First-principles data

We ran ωB97M-V//ωB97X-D3(BJ) on gaseous MnS (name: manganese monosulfide) (remark: a ground state's spin is unsure) and found that its Mn-centred 4s character of the orbital holding the additional electron in the structurally relaxed anion is 39 %, its S-centred 3p character of the orbital holding the additional electron in the structurally relaxed anion is 33 %, its fraction of the relaxed anion's excess-electron orbital outside the occupied free-atom shells is 23 % and its r$_{rms}$ (added-electron orbital, anion at its optimized geometry) is 2.4 Å.